Simulation summary

## *CHCO → *CHC + *O on Ru(0001) predosed with oxygen to 11.8 atoms nm⁻², lateral cell area: 1.02 nm²
rev-vdW-DF2 results
remark: not checked against measurements; an adsorbed state may be short-lived
ΔE_rxn (species adsorbed separately): 0.74 eV

## methyl-terminated amorphous SiO2 with residual OH (2.8 Si-CH3 and 1.4 OH per nm²), a model of SiOCH, reaction O-H* + PCl3 → O-PCl2* + HCl, slab cell with a surface area of 1.45 nm²
rev-vdW-DF2//r2SCAN+rVV10 results
remark: not checked against measurements; one patch of a glass that a learned potential made; the slab may have a lower form
final-state energy with products adsorbed, relative to reactants at infinite separation: -0.48 eV
E(separated products) − E(separated reactants): -0.21 eV
desorption energy of the gaseous by-product: 0.27 eV

## dissociation step *Mo(CO)3 → *Mo(CO)2 + *CO on the (110) facet of Mo
optB88-vdW//rev-vdW-DF2 results
remark: this method puts whole depositions too far uphill
ΔE_rxn (species adsorbed separately): 0.32 eV

## the reaction Ti(cyclo[CCHCHCHCHCH])(C6H6)* → Ti(C6H6)* + cyclo[CCHCHCHCHCH]* on Al-terminated Al3Ti(110)
rev-vdW-DF2 results
remark: this method puts whole depositions too far uphill
ΔE_rxn (species adsorbed separately): -0.35 eV